intermediate in the aqueous cleavage of the Si-O bond of Si(OSi(OH)3)2(OH)-OSi(OH)3 (a cluster model of SiO2) by HF2⁻, 3 further explicit waters, etchant at 1 mol/L, associative path; at this point: adduct | ωB97M-V/SMD//B3LYP-D4 | Si-O Wiberg bond order (bond to the leaving group) 0.65 | IAO-derived charge of the silicon center 1.92 e | IAO charge q(O) of the leaving atom -1.02 e | Si-F WBO (newly formed bond) 0.45
TS3 for Si–O cleavage by HF in the SiO<sub>2</sub> cluster model Si(OSiH<sub>3</sub>)F<sub>2</sub>-OSiH<sub>3</sub> in aqueous solution, 2 further explicit waters, etchant at 1 mol/L, associative path; at this point: Si-O breaks | ωB97M-V/SMD//B3LYP-D4 | Si-O Wiberg bond order (bond to the leaving group) 0.22 | IAO-derived charge of the silicon center 2.07 e | IAO charge q(O) of the leaving atom -0.87 e
first transition state in the aqueous cleavage of the Si-O bond of Si(OSi(OH)3)2(OH)-OSi(OH)3 (a cluster model of SiO2) by OH⁻, 3 further explicit waters, etchant at 1 mol/L, associative path; at this point: Si-O forms | ωB97M-V/SMD//B3LYP-D4 | Si-O Wiberg bond order (bond to the leaving group) 0.69 | IAO-derived charge of the silicon center 1.91 e | IAO charge q(O) of the leaving atom -1.02 e | bond order (Wiberg) of the nascent Si–O bond 0.22
the second transition state in the aqueous cleavage of the Si-O bond of Si(OH)3-OSi(OH)3 (a cluster model of SiO2) by OH⁻, 2 further explicit waters, etchant at 1 mol/L, associative path; at this point: Si-O breaks | ωB97M-V/SMD//B3LYP-D4 | Si-O Wiberg bond order (bond to the leaving group) 0.25 | IAO-derived charge of the silicon center 1.89 e | IAO charge q(O) of the leaving atom -1.05 e
the fourth transition state in the aqueous cleavage of the Si-O bond of SiF2-O in the ring SiF2O(SiH2O)3 (a cluster model of SiO2) by HF, 3 further explicit waters, etchant at 1 mol/L, associative path; at this point: Si-O breaks | ωB97M-V/SMD//B3LYP-D4 | Si-O Wiberg bond order (bond to the leaving group) 0.04 | IAO-derived charge of the silicon center 2.02 e | IAO charge q(O) of the leaving atom -0.91 e
second transition state in the aqueous cleavage of the Si-O bond of Si(OH)3-OSi(OH)3 (a cluster model of SiO2) by acetic acid, 3 further explicit waters, etchant at 1 mol/L, associative path; at this point: H transfer | ωB97M-V/SMD//B3LYP-D4 | Si-O Wiberg bond order (bond to the leaving group) 0.45 | IAO-derived charge of the silicon center 1.87 e | IAO charge q(O) of the leaving atom -0.93 e
first intermediate in the aqueous cleavage of the Si-O bond of Si(OH)3-OGe(OH)3 (a cluster model of SiGe's oxide) by HF, 3 further explicit waters, etchant at 1 mol/L, associative path; at this point: adduct | ωB97M-V/SMD//B3LYP-D4 | Si-O Wiberg bond order (bond to the leaving group) 0.52 | IAO-derived charge of the silicon center 1.92 e | IAO charge q(O) of the leaving atom -0.97 e | Si-F WBO (newly formed bond) 0.49
sixth intermediate in the aqueous cleavage of the Si-O bond of SiF3-OSi(NH2)3 (a cluster model of silicon oxynitride) by HF2⁻, 3 further explicit waters, etchant at 1 mol/L, associative path; at this point: adduct | ωB97M-V/SMD//B3LYP-D4 | Si-O Wiberg bond order (bond to the leaving group) 0.39 | IAO-derived charge of the silicon center 2.00 e | IAO charge q(O) of the leaving atom -0.84 e
first transition state in the aqueous cleavage of the Si-O bond of Si(OH)3-OB(OH)2 (a cluster model of borosilicate glass) by H3PO4, 3 further explicit waters, etchant at 1 mol/L, associative path; at this point: Si-O forms | ωB97M-V/SMD//B3LYP-D4 | Si-O Wiberg bond order (bond to the leaving group) 0.63 | IAO-derived charge of the silicon center 1.92 e | IAO charge q(O) of the leaving atom -0.88 e | bond order (Wiberg) of the nascent Si–O bond 0.22
second intermediate in the aqueous cleavage of the Si-O bond of Si(OH)3-OSi(OH)3 (a cluster model of SiO2) by acid hydrolysis with H3O⁺, 4 further explicit waters, etchant at 1 mol/L, associative path; at this point: adduct | ωB97M-V/SMD//B3LYP-D4 | Si-O Wiberg bond order (bond to the leaving group) 0.41 | IAO-derived charge of the silicon center 1.89 e | IAO charge q(O) of the leaving atom -0.87 e
fourth intermediate in the aqueous cleavage of the Si-O bond of Si(OSiH3)F2-OSiH3 (a cluster model of SiO2) by NH2OH (by its O), 3 further explicit waters, etchant at 1 mol/L, associative path; at this point: adduct | ωB97M-V/SMD//B3LYP-D4 | Si-O Wiberg bond order (bond to the leaving group) 0.34 | IAO-derived charge of the silicon center 1.89 e | IAO charge q(O) of the leaving atom -0.84 e
fourth intermediate in the aqueous cleavage of the Si-O bond of Si(OSiH3)F2-OSiH3 (a cluster model of SiO2) by acid hydrolysis with H3O⁺, 3 further explicit waters, etchant at 1 mol/L, associative path; at this point: adduct | ωB97M-V/SMD//B3LYP-D4 | Si-O Wiberg bond order (bond to the leaving group) 0.69 | IAO-derived charge of the silicon center 1.99 e | IAO charge q(O) of the leaving atom -1.01 e
first transition state in the aqueous cleavage of the Si-O bond of Si(NH2)2(OH)-OSiH3 (a cluster model of silicon oxynitride) by acid hydrolysis with H3O⁺, 3 further explicit waters, etchant at 1 mol/L, associative path; at this point: Si-O forms | ωB97M-V/SMD//B3LYP-D4 | Si-O Wiberg bond order (bond to the leaving group) 0.72 | IAO-derived charge of the silicon center 1.84 e | IAO charge q(O) of the leaving atom -1.01 e | bond order (Wiberg) of the nascent Si–O bond 0.21
third transition state in the aqueous cleavage of the Si-O bond of Si(OH)F2-OH by F⁻, 3 further explicit waters, etchant at 1 mol/L, associative path; at this point: 2 H transfers | ωB97M-V/SMD//B3LYP-D4 | Si-O Wiberg bond order (bond to the leaving group) 0.47 | IAO-derived charge of the silicon center 1.94 e | IAO charge q(O) of the leaving atom -0.81 e
second transition state in the aqueous cleavage of the Si-O bond of Si(OH)3-OH by HF with HCl, 3 further explicit waters, etchant at 1 mol/L, its parts already together, associative path; at this point: 2 H transfers | ωB97M-V/SMD//B3LYP-D4 | Si-O Wiberg bond order (bond to the leaving group) 0.72 | IAO-derived charge of the silicon center 1.93 e | IAO charge q(O) of the leaving atom -0.92 e
the first intermediate in the aqueous cleavage of the Si-O bond of SiF3-OSi(NH2)3 (a cluster model of silicon oxynitride) by F⁻, 3 further explicit waters, etchant at 1 mol/L, associative path; at this point: adduct | ωB97M-V/SMD//B3LYP-D4 | Si-O Wiberg bond order (bond to the leaving group) 0.71 | IAO-derived charge of the silicon center 2.04 e | IAO charge q(O) of the leaving atom -1.02 e
second transition state in the aqueous cleavage of the Si-O bond of Si(OH)3-OAl(OH)3⁻ (a cluster model of a silicate of Al) by F⁻, 3 further explicit waters, etchant at 1 mol/L, associative path; at this point: Si-O breaks and 2 H transfers | ωB97M-V/SMD//B3LYP-D4 (remark: continuum solvation is poor at so high a charge) | Si-O Wiberg bond order (bond to the leaving group) 0.23 | IAO-derived charge of the silicon center 1.92 e | IAO charge q(O) of the leaving atom -0.95 e
third transition state in the aqueous cleavage of the Si-O bond of SiF3-OSiH3 (a cluster model of SiO2) by water (helped by HF), 3 further explicit waters, etchant at 1 mol/L, associative path; at this point: 2 H transfers | ωB97M-V/SMD//B3LYP-D4 | Si-O Wiberg bond order (bond to the leaving group) 0.46 | IAO-derived charge of the silicon center 2.03 e | IAO charge q(O) of the leaving atom -0.90 e
first transition state in the aqueous cleavage of the Si-O bond of Si(NH2)2(OH)-OSiH3 (a cluster model of silicon oxynitride) by H3PO4, 3 further explicit waters, etchant at 1 mol/L, associative path; at this point: Si-O forms and 3 H transfers | ωB97M-V/SMD//B3LYP-D4 | Si-O Wiberg bond order (bond to the leaving group) 0.69 | IAO-derived charge of the silicon center 1.81 e | IAO charge q(O) of the leaving atom -1.02 e | bond order (Wiberg) of the nascent Si–O bond 0.38
second transition state in the aqueous cleavage of the Si-O bond of Si(OH)3-OC2H5 (a cluster model of deposited SiO2) by acid hydrolysis with H3O⁺, 3 further explicit waters, etchant at 1 mol/L, associative path; at this point: Si-O breaks and H transfer | ωB97M-V/SMD//B3LYP-D4 | Si-O Wiberg bond order (bond to the leaving group) 0.31 | IAO-derived charge of the silicon center 1.90 e | IAO charge q(O) of the leaving atom -0.57 e
second intermediate in the aqueous cleavage of the Si-O bond of Si(OH)3-OSiH3 (a cluster model of SiO2) by water, 3 further explicit waters, in pure water, associative path; at this point: adduct | ωB97M-V/SMD//B3LYP-D4 | Si-O Wiberg bond order (bond to the leaving group) 0.56 | IAO-derived charge of the silicon center 1.86 e | IAO charge q(O) of the leaving atom -1.04 e
fourth transition state in the aqueous cleavage of the Si-O bond of SiF3-OGe(OH)3 (a cluster model of SiGe's oxide) by HF, 3 further explicit waters, etchant at 1 mol/L, associative path; at this point: H transfer | ωB97M-V/SMD//B3LYP-D4 | Si-O Wiberg bond order (bond to the leaving group) 0.33 | IAO-derived charge of the silicon center 2.00 e | IAO charge q(O) of the leaving atom -0.78 e
second transition state in the aqueous cleavage of the Si-O bond of Si(OCH2CH3)3-OCH2CH3 by water, 3 further explicit waters, in pure water, associative path; at this point: 2 H transfers | ωB97M-V/SMD//B3LYP-D4 | Si-O Wiberg bond order (bond to the leaving group) 0.50 | IAO-derived charge of the silicon center 1.82 e | IAO charge q(O) of the leaving atom -0.70 e
the second transition state in the aqueous cleavage of the Si-O bond of Si(OSiH3)2(CH3)-OSiH3 (a cluster model of a low-k organosilicate) by HF2⁻ with NH4⁺, 3 further explicit waters, etchant at 1 mol/L, its parts already together, associative path; at this point: Si-O breaks and H transfer | ωB97M-V/SMD//B3LYP-D4 | Si-O Wiberg bond order (bond to the leaving group) 0.26 | IAO-derived charge of the silicon center 1.82 e | IAO charge q(O) of the leaving atom -0.89 e
the fourth transition state in the aqueous cleavage of the Si-O bond of SiF3-OSi(CH3)3 (a cluster model of a silylated oxide or low-k film) by water, 3 further explicit waters, in pure water, associative path; at this point: Si-O breaks | ωB97M-V/SMD//B3LYP-D4 | Si-O Wiberg bond order (bond to the leaving group) 0.24 | IAO-derived charge of the silicon center 2.05 e | IAO charge q(O) of the leaving atom -0.83 e
intermediate for Si-O bond breaking in aqueous HF etching of SiO<sub>2</sub> (cluster model Si(OH)<sub>3</sub>-OSiF<sub>3</sub>), 3 further explicit waters, etchant at 1 mol/L, associative path; at this point: adduct | ωB97M-V/SMD//B3LYP-D4 | Si-O Wiberg bond order (bond to the leaving group) 0.49 | IAO-derived charge of the silicon center 1.92 e | IAO charge q(O) of the leaving atom -1.04 e | Si-F WBO (newly formed bond) 0.49
second transition state in the aqueous cleavage of the Si-O bond of SiF3-OH by acid hydrolysis with H3O⁺, 3 further explicit waters, etchant at 1 mol/L, associative path; at this point: 2 H transfers | ωB97M-V/SMD//B3LYP-D4 | Si-O Wiberg bond order (bond to the leaving group) 0.60 | IAO-derived charge of the silicon center 2.04 e | IAO charge q(O) of the leaving atom -0.84 e
third transition state in the aqueous cleavage of the Si-O bond of Si(OH)2-O in the ring Si(OH)2O(SiH2O)2 (a cluster model of strained SiO2) by acid hydrolysis with H3O⁺, 3 further explicit waters, etchant at 1 mol/L, associative path; at this point: Si-O breaks and H transfer | ωB97M-V/SMD//B3LYP-D4 | Si-O Wiberg bond order (bond to the leaving group) 0.26 | IAO-derived charge of the silicon center 1.91 e | IAO charge q(O) of the leaving atom -0.87 e
sixth transition state in the aqueous cleavage of the Si-O bond of SiF3-OGe(OH)3 (a cluster model of SiGe's oxide) by water (helped by H3PO4), 3 further explicit waters, etchant at 1 mol/L, associative path; at this point: Si-O breaks | ωB97M-V/SMD//B3LYP-D4 | Si-O Wiberg bond order (bond to the leaving group) 0.23 | IAO-derived charge of the silicon center 2.06 e | IAO charge q(O) of the leaving atom -0.82 e
second intermediate in the aqueous cleavage of the Si-O bond of SiF3-OSi(CH3)3 (a cluster model of a silylated oxide or low-k film) by F⁻, 3 further explicit waters, etchant at 1 mol/L, associative path; at this point: adduct | ωB97M-V/SMD//B3LYP-D4 | Si-O Wiberg bond order (bond to the leaving group) 0.58 | IAO-derived charge of the silicon center 1.97 e | IAO charge q(O) of the leaving atom -1.00 e
fourth intermediate in the aqueous cleavage of the Si-O bond of SiF3-OSi(OH)3 (a cluster model of SiO2) by H3PO4, 3 further explicit waters, etchant at 1 mol/L, associative path; at this point: adduct | ωB97M-V/SMD//B3LYP-D4 | Si-O Wiberg bond order (bond to the leaving group) 0.31 | IAO-derived charge of the silicon center 1.96 e | IAO charge q(O) of the leaving atom -0.82 e
first transition state for cleavage of the Si–O bond in the SiO<sub>2</sub> cluster model Si(OH)<sub>2</sub>F-OSiH<sub>3</sub> by OH⁻ in aqueous solution, 2 further explicit waters, etchant at 1 mol/L, associative path; at this point: Si-O forms | ωB97M-V/SMD//B3LYP-D4 | Si-O Wiberg bond order (bond to the leaving group) 0.70 | IAO-derived charge of the silicon center 1.95 e | IAO charge q(O) of the leaving atom -1.02 e | bond order (Wiberg) of the nascent Si–O bond 0.18